[rev-vdW-DF2] Ca2PoCl2 in R-3m: energy cost of exfoliation per unit area (ΔE_exf) = 10.0 meV Å⁻²
[r2SCAN] Lu2TeO6 in P-31c: theoretical density = 8.12 g/cm3, formation energy with respect to competing phases = 94 meV per atom, cohesive energy Ec = 5.76 eV per atom
[r2SCAN] LiAl3P2S2 in F-43m: theoretical density = 2.23 g/cm3, formation energy with respect to competing phases = 178 meV per atom, cohesive energy Ec = 4.06 eV per atom
[PBEsol, harmonic] B2O3 in I213: softest optical mode frequency at q = 0 in GGA-PBEsol (negative if unstable) = 111 cm^-1, PBEsol wavenumber of the highest mode at q = 0 with no LO-TO correction = 1438 cm^-1, PBEsol frequency of the softest cell-doubling mode (negative values denote imaginary modes) = 31 cm^-1, PBEsol minimum phonon frequency ω_min (negative if imaginary, otherwise set to 0) = 0 cm^-1, maximum lattice vibrational frequency at the PBEsol level = 1496 cm^-1, ⟨ωph⟩ from PBEsol = 694 cm^-1
[r2SCAN] Os4V3Si in Im-3m: maximum on-site magnetic moment = 0.84 Bohr magnetons, saturation magnetization = 0.26 T, absolute DOS spin polarization at EF = 67 %, lowest energy among non-FM spin configurations, referenced to FM = 21 meV per magnetic atom
[r²SCAN+U] MnLaO3 in Imma: maximum on-site magnetic moment = 3.50 Bohr magnetons, saturation magnetization = 0.77 T, absolute DOS spin polarization at EF = 100 %, lowest energy among non-FM spin configurations, referenced to FM = 133 meV per magnetic atom; vs experimental value: MnLaO3 (orthorhombic, Pnma): ordered moment = 3.7 μB (for Mn, 4.2 K)
[r²SCAN+rVV10] WHg2O4 in P2/c: mean atomic volume = 19 Å3/atom
[r²SCAN+rVV10] OsTiP2 in P21/m: E_f = -0.8 eV per atom
[r2SCAN] In4Ni2Ba13 in Immm: total magnetic moment per atom = 0.3 μ_B/atom
[PBEsol] IrCu2O3 in C2/m, compare: mixture: V0 (PBEsol) = 11.65 Å3/atom, PBEsol formation energy = -0.506 eV per atom, largest magnetic moment on any atom in GGA-PBEsol = 0.61 Bohr magnetons
[r2SCAN] Fe2SrP2 in I4/mmm: bulk modulus K = 62 GPa
[r2SCAN] half-Heusler NbRuSb in F-43m: mean atomic volume = 19 Å3/atom